According to r²SCAN+rVV10, the (311) surface of ZrCu2Zn (Fm-3m) has a work function of 4.2 eV.

According to r²SCAN, the (001) surface of Y2Ir2Ga (Immm) has a work function of 2.6 eV.

At the r²SCAN+rVV10 level, the (021) surface of CaRhSn2 (Cmcm) shows a work function of 3.6 eV.

At the r²SCAN+rVV10 level, tetragonal dimolybdenum boride(112) shows a work function of 4.0 eV.

At the r²SCAN level, the (111) surface of ScAu2In (Fm-3m) shows a work function of 4.5 eV.

According to r²SCAN+rVV10, cubic HfAu2Zn(211) (Fm-3m, cubic) has a work function of 4.3 eV.